Simulation summary

When the initial uptake of bis(cyclopentadienyl)ruthenium with no inhibitor on bare Ru(0001) versus α-cristobalite SiO2(101) with 4.9 Si-H per nm² (precursor pressure of 10 Pa) is calculated with transition-state theory on optB88-vdW//r2SCAN+rVV10 (no better than guessing on published processes) (remark: r2SCAN+rVV10 missed its lab check on sticking probabilities; first steps on ideal surfaces, not a film's selectivity; this approach missed its lab check on selectivity; uptake on Ru(0001) may be too high), the log10 of the uptake rate on Ru(0001) over that on H-terminated cristobalite (150 °C) is 25.7, the log10 of the uptake rate on Ru(0001) over that on H-terminated cristobalite (250 °C) is 20.6 and the log10 of the uptake rate on Ru(0001) over that on H-terminated cristobalite (350 °C) is 17.2.